free-standing HfO2 slab (parent phase: tetragonal P42/nmc, orientation: (110), cation layers: 6), indexed with a = 3.6 Å, b = 3.6 Å, c = 5.2 Å, 2 × (O → 2 F) per 26 Å² surface cell on each side by HSE06 on r2SCAN+rVV10 geometries (remark: not checked against measurements) → bulk energy difference ΔE, parent phase minus monoclinic (P21/c) phase 154.7 meV per cation
free-standing ZrO2 slab (parent phase: polar orthorhombic Pca21, orientation: (101), cation layers: 8), top and bottom surfaces each losing 3 O per 37 Å² cell and gaining 2 F per O lost, polar direction c by r2SCAN+rVV10 (remark: not checked against measurements) → bulk energy difference ΔE, parent phase minus monoclinic (P21/c) phase 34.8 meV per cation
free-standing Hf0.5Zr0.5O2 slab (parent phase: polar orthorhombic Pca21, orientation: (001), cation layers: 3), polar axis: c, ordering: alternate Hf and Zr planes, adsorbates: none by r2SCAN on r2SCAN+rVV10 geometries (remark: not checked against measurements) → bulk energy difference ΔE, parent phase minus monoclinic (P21/c) phase 55.3 meV per cation